With r²SCAN+rVV10, we obtain for Li4Bi3SbSe8 in P3m1 a hydrogenic acceptor ionization energy E_A of 11.2 meV, an effective Bohr radius of a hydrogenic acceptor of 19.1 Å, an ionisation energy of a hydrogen-like donor of 4.6 meV, a donor Bohr radius of 47.2 Å and a static relative permittivity ε_r screening a point charge of 35.4.
With DFT-r2SCAN, we obtain for CsLa3In2Se6 in P-1 a hydrogenic acceptor ionization energy E_A of 106.0 meV, an effective Bohr radius of a hydrogenic acceptor of 5.4 Å and a static relative permittivity ε_r screening a point charge of 13.4.
With r²SCAN+rVV10, we obtain for 2H-molybdenum(IV) selenide a hydrogenic acceptor ionization energy E_A of 85.1 meV, an effective Bohr radius of a hydrogenic acceptor of 6.9 Å, an ionisation energy of a hydrogen-like donor of 53.4 meV, a donor Bohr radius of 10.9 Å and a static relative permittivity ε_r screening a point charge of 12.4.
With r²SCAN+rVV10, we obtain for KY2InSe4 in P2/m a hydrogenic acceptor ionization energy E_A of 10.9 meV, an effective Bohr radius of a hydrogenic acceptor of 30.1 Å and a static relative permittivity ε_r screening a point charge of 22.1.
Calculations on LiY2CuSe4 in R3m with DFT-r2SCAN yield a hydrogenic acceptor ionization energy E_A of 110.2 meV, an effective Bohr radius of a hydrogenic acceptor of 4.1 Å, an ionisation energy of a hydrogen-like donor of 57.7 meV, a donor Bohr radius of 7.7 Å and a static relative permittivity ε_r screening a point charge of 16.0.
With DFT-r2SCAN, we obtain for GaGeO3 in P-31m a hydrogenic acceptor ionization energy E_A of 259.3 meV, an effective Bohr radius of a hydrogenic acceptor of 3.2 Å, an ionisation energy of a hydrogen-like donor of 61.6 meV, a donor Bohr radius of 12.9 Å and a static relative permittivity ε_r screening a point charge of 9.0.